Calculated properties

rev-vdW-DF2 run on PdS6Br2 in P-1 finished: mean electron mass = 1.08 m_e
LDA (VWN) run on CrMn2Pt in Fm-3m (remark: doubtful) finished: density of states within about 0.2 eV of the Fermi level = 1.101 states/eV per atom, mean Fermi velocity = 3.001 10⁵ m/s, spin polarisation near the Fermi level = -15.19 %, largest spin moment on one atom = 3.539 μB
AK13 run on Cd2Hg2SeTe3 in P3m1 finished: calculated smallest direct gap = 0.412 eV
HSE06 hybrid DFT run on HfZrMoTiO8 in P222, -0.8% uniaxial strain along [010] finished: largest spin moment on one atom = 1.229 μB, energy relative to the unstrained cell = 0.695 meV/atom, uniaxial stress, positive in tension = -2.700 GPa